DFT-PBEsol gives Ag6RbCsTe4 (C2/m, #12) (+0.8% uniaxial deformation along [001]) (remark: doubtful: the result may have an error that comes from the set-up or the analysis) an orientationally averaged effective hole mass (harmonic average) of 0.471 m_e.

DFT-PBEsol predicts that SnCoNa2Se4 (I-4, #82) has an orientationally averaged effective hole mass (harmonic average) of 1.360 m_e and a highest spin magnetic moment among all atomic sites of 2.072 Bohr magnetons.

DFT-r2SCAN predicts that HgCa2O3 (Immm, #71) (remark: doubtful) has an orientationally averaged effective hole mass (harmonic average) of 1.079 m_e.

LAK predicts that Ba2SiO4 (P21/m, #11) (remark: doubtful) has an orientationally averaged effective hole mass (harmonic average) of 6.314 m_e.

DFT (LDA) predicts that Ag3TlGa2S6 (I-4) (remark: doubtful: the gap is so narrow that the bands may be inverted) has an orientationally averaged effective hole mass (harmonic average) of 0.132 m_e.

DFT-PBEsol predicts that NaBaSrO6At (F-43m) (remark: doubtful) has an orientationally averaged effective hole mass (harmonic average) of 1.444 m_e.

LAK gives Rb2GeBr2I2 (I4/mmm, #139) (-2% (001) biaxial strain) an orientationally averaged effective hole mass (harmonic average) of 0.156 m_e, a strain energy of 4.713 meV per atom and an average of the two in-plane principal stresses (tension taken as positive) of -0.968 GPa.

DFT-PBEsol gives ScBiO3 (R3c, #161) (remark: doubtful) an orientationally averaged effective hole mass (harmonic average) of 1.809 m_e.

DFT-r2SCAN predicts that CuLuO3 (Pbcm, #57) (shear strain of +2.25% between the [010] and [001] directions) has an orientationally averaged effective hole mass (harmonic average) of 1.144 m_e, a median photon energy hν for optical transitions of 2.823 eV, a strain energy of 1.202 meV per atom and a shearing stress (τ) of 1.466 GPa.

BEEF-vdW gives C5RuSe5 (C2/c, #15) (at 8 GPa) (remark: doubtful) an orientationally averaged effective hole mass (harmonic average) of 0.893 m_e.

revTPSS gives WSc6O12 (R-3, #148) (remark: doubtful) an orientationally averaged effective hole mass (harmonic average) of 1.024 m_e.

SCAN gives Cd3ZnS4 (P-43m) an orientationally averaged effective hole mass (harmonic average) of 0.368 m_e.

LAK predicts that Mg2PbSe2Te (Cmc21) has an orientationally averaged effective hole mass (harmonic average) of 1.213 m_e.

DFT (LDA) predicts that C3H7PO2 (P-1, #2) has an orientationally averaged effective hole mass (harmonic average) of 2.663 m_e.

DFT-PBEsol gives K2NiF4-type Ca2GeO4 (I4/mmm) (-0.75% biaxial strain in the (001) plane) an orientationally averaged effective hole mass (harmonic average) of 1.222 m_e, a strain energy of 1.113 meV per atom and an average of the two in-plane principal stresses (tension taken as positive) of -1.984 GPa.

AM05 predicts that Zr2SrBaO6 (Imm2, #44) (-1% uniaxial deformation along [100]) (remark: doubtful) has an orientationally averaged effective hole mass (harmonic average) of 2.368 m_e.

DFT (LDA) gives K2ZrI4Br2 (I4/m) an orientationally averaged effective hole mass (harmonic average) of 0.538 m_e.

DFT-r2SCAN gives Ga2Cu2STe3 (Pc, #7) (P1 ordered phase, 42% dissimilar pairs) an orientationally averaged effective hole mass (harmonic average) of 0.210 m_e and a configurational energy (C2 ordering taken as zero) of 9.310 meV per atom.

DFT-PBEsol gives Li2Si3O7 (Pbcm) (+1.6% uniaxial strain along [100], other dimensions held) (remark: doubtful) an orientationally averaged effective hole mass (harmonic average) of 4.343 m_e.

DFT-PBEsol predicts that Cr2GaNaO8 (C2/m, #12) (remark: doubtful) has an orientationally averaged effective hole mass (harmonic average) of 2.072 m_e.

r²SCAN+D3(BJ) predicts that PS3F (Pc) has an orientationally averaged effective hole mass (harmonic average) of 1.207 m_e.

DFT-PBEsol predicts that antipolar orthorhombic ZrO2 (-1.6% (001) biaxial strain) (remark: doubtful) has an orientationally averaged effective hole mass (harmonic average) of 2.918 m_e.

HSE06+D3 predicts that COSe (R3m, #160) ((10-10) biaxial strain, ε_∥ = +4.5%, ε_⊥ = 0) (remark: doubtful) has an orientationally averaged effective hole mass (harmonic average) of 2.986 m_e.

rVV10 predicts that C16H11IS (P1) (remark: doubtful) has an orientationally averaged effective hole mass (harmonic average) of 3.235 m_e.